Calculated properties

clean (110) surface of molybdenum, surface Mo atom (bonded to 10 Mo, and to 2 C of the adsorbate; 0.2 Å above the adsorbate-free surface's top heavy atom) beside intact adsorbed HfCp(NMe2)3, coverage 0.89 per nm² / r2SCAN+rVV10 (remark: partly dissociated, with a bond stretched by over 18%) / shortest bond length Mo-Mo 2.64 Å / longest bond length Mo-Mo 3.25 Å / shortest bond length Mo-C (to the adsorbate) 2.48 Å / longest bond length Mo-C (to the adsorbate) 2.54 Å